{"formula": "SrCaSSe", "sg": "R3m, no. 160", "xc": "HSE06", "formation enthalpy [eV/atom]": -2.3}
{"formula": "Zn4Ga2N", "sg": "I4_1/amd, no. 141", "xc": "mBEEF", "remark": "doubtful: it includes the strain energy of another functional's geometry", "formation enthalpy [eV/atom]": 0.2}
{"formula": "Ru4FeAl3", "sg": "P4/mmm, no. 123", "xc": "PBEsol", "formation enthalpy [eV/atom]": -0.5}
{"formula": "TaMo3S7Se", "sg": "Cm, no. 8", "xc": "r2SCAN+SOC", "remark": "doubtful: it includes the strain energy of another functional's geometry", "formation enthalpy [eV/atom]": -1.0}
{"formula": "Na2AgBiS4", "sg": "P2", "xc": "PBEsol", "formation enthalpy [eV/atom]": -0.5}
{"formula": "AgCu3Al3", "sg": "I4mm, no. 107", "xc": "MS-PBEl", "remark": "doubtful: it includes the strain energy of another functional's geometry", "formation enthalpy [eV/atom]": -0.2}
{"formula": "Ta4Mo2C3", "sg": "P3m1", "xc": "LDA", "remark": "doubtful: it includes the strain energy of another functional's geometry", "formation enthalpy [eV/atom]": -0.5}
{"formula": "Pb3SnCd2Te6", "sg": "P-3m1, no. 164", "case": "ordering with P-3m1 symmetry, 17% of pairs unlike", "xc": "PBEsol", "formation enthalpy [eV/atom]": -0.3}
{"formula": "PtCo4", "sg": "I4/m, no. 87", "xc": "r2SCAN", "remark": "doubtful: it includes the strain energy of another functional's geometry", "formation enthalpy [eV/atom]": 0.0}
{"formula": "Hg6S3SeTe2", "sg": "Cm, no. 8", "xc": "PET-MAD-S 1.6 (machine-learned potential)", "formation enthalpy [eV/atom]": -0.2}
{"formula": "La4PdAuSn8", "sg": "Cm, no. 8", "xc": "r2SCAN", "formation enthalpy [eV/atom]": -0.8}
{"formula": "Ag2AlGaS4", "sg": "I-4, no. 82", "xc": "PBEsol", "formation enthalpy [eV/atom]": -0.6}
{"formula": "In3Ga2P2Sb3", "sg": "C2", "xc": "PET-MAD-S 1.6 (machine-learned potential)", "formation enthalpy [eV/atom]": -0.3}
{"formula": "NbTaAl", "sg": "P63/mmc", "xc": "PBEsol", "formation enthalpy [eV/atom]": -0.2}
{"formula": "Cd8S5SeTe2", "sg": "P2/m, no. 10", "xc": "r2SCAN", "formation enthalpy [eV/atom]": -0.6}
{"formula": "silver bismuth ditelluride", "sg": "R-3m, no. 166", "case": "input structure in space group P-3m1", "xc": "MS2", "formation enthalpy [eV/atom]": -0.1}
{"formula": "TaW2Co", "sg": "Fm-3m, no. 225", "xc": "RPA@PBEsol", "remark": "not the ground state; doubtful: it includes the strain energy of another functional's geometry", "formation enthalpy [eV/atom]": 0.3}
{"formula": "Cs2LiInCl6", "sg": "Fm-3m, no. 225", "xc": "PBEsol", "formation enthalpy [eV/atom]": -1.7}
{"formula": "Mn5PtCo6", "sg": "Cmmm, no. 65", "xc": "PBEsol", "formation enthalpy [eV/atom]": 0.0}
{"formula": "Hf3ZrSe7Te", "sg": "P3m1, no. 156", "xc": "rev-vdW-DF2", "formation enthalpy [eV/atom]": -1.3}
{"formula": "Co4RhNi", "sg": "P-6m2", "xc": "PET-OMat-S (machine-learned potential)", "formation enthalpy [eV/atom]": 0.0}
{"formula": "CaPb2SnTe3S", "sg": "Pm, no. 6", "xc": "PET-MAD-S 1.6 (machine-learned potential)", "formation enthalpy [eV/atom]": -0.8}
{"formula": "La2NiGaO6", "sg": "C2/m, no. 12", "case": "FM ordering", "xc": "HSE06", "remark": "doubtful: it includes the strain energy of another functional's geometry", "formation enthalpy [eV/atom]": -2.6}
{"formula": "SrBi2S4", "sg": "R-3m, no. 166", "xc": "r2SCAN+rVV10", "remark": "doubtful: it includes the strain energy of another functional's geometry", "formation enthalpy [eV/atom]": -1.0}
{"formula": "YReFe4", "sg": "F-43m", "xc": "r2SCAN", "formation enthalpy [eV/atom]": 0.2}
{"formula": "CoC4N2H4I2", "sg": "Cmmm, no. 65", "xc": "HSE06", "remark": "doubtful: it includes the strain energy of another functional's geometry", "formation enthalpy [eV/atom]": -0.1}
{"formula": "Hf3RuRh2", "sg": "P4/mmm, no. 123", "xc": "PBEsol", "formation enthalpy [eV/atom]": -0.8}
{"formula": "Ag9Zn", "sg": "P4/m, no. 83", "xc": "SevenNet-0 (machine-learned potential)", "formation enthalpy [eV/atom]": 0.0}
{"formula": "CsAuBr2I", "sg": "I4/mmm, no. 139", "xc": "PET-OMAD-S (machine-learned potential)", "formation enthalpy [eV/atom]": -0.9}
{"formula": "Ga4Al4Se7S", "sg": "P3m1, no. 156", "xc": "rVV10", "formation enthalpy [eV/atom]": -0.7}
{"formula": "Hg6S3Se2Te", "sg": "R3m", "xc": "PBEsol+D3(BJ)", "remark": "doubtful: it includes the strain energy of another functional's geometry", "formation enthalpy [eV/atom]": -0.2}
{"formula": "Pb2SeTe", "sg": "Pmn21", "xc": "r2SCAN+rVV10", "formation enthalpy [eV/atom]": -0.6}